{"compound": "TiZn", "space_group": "P4/mmm", "method": "DFT-r2SCAN", "modulus of rigidity [GPa]": 66, "tensile modulus [GPa]": 167}
{"compound": "Al₂O₃(0001) (corundum type) covered by Ru(0001)", "method": "r²SCAN+rVV10 with HSE06 band edges", "ΦBn [eV]": 5.38}